DFT results

At the transition-state theory on rev-vdW-DF2//r²SCAN+rVV10 level, the reaction O-H* + MoCl5 → O-MoCl4* + HCl at a full inhibitor layer of trimethoxy(propyl)silane (bound by Si(nPr)(OMe)3 + H* → SiC5H13O2* + CH4O; 2.8 per nm²), less one molecule per cell, on amorphous SiO2 with 4.1 OH per nm² (1.45 nm² cell, gas at 10 Pa) (remark: not checked against measurements; one patch of a glass that a learned potential made; the slab has a lower form; with estimated vibrations) shows a log10 of the net rate per site in s⁻¹, ignoring competing reactions (250 °C) of -1.8, a log10 of the net rate per site in s⁻¹, ignoring competing reactions (400 °C) of -1.6 and a log10 of the net rate per site in s⁻¹, ignoring competing reactions (550 °C) of -1.5.